With r2SCAN+rVV10, we obtain for the reaction O-SiHMe2* + H2O → O-SiMe2(OH)* + H2 (co-reactant's ligand exchange; following O-H* + SiH2Me2 → O-SiHMe2* + H2; the grafted Si is bonded to one O of the surface) on amorphous SiO2 with 4.1 OH per nm² (1.45 nm² cell) (remark: not checked against measurements; one patch of a glass that a learned potential made) an adsorption energy of the reactant before it reacts (negative values mean binding) of -0.52 eV, a reaction energy with both reactants and products at infinite separation of -1.35 eV, a reaction energy ΔE, separated reactants → separated products, at the most favorable site found of -1.40 eV, an E_rxn with the gaseous product still adsorbed, relative to the separated reactants of -1.39 eV and a desorption energy of the volatile product of 0.04 eV.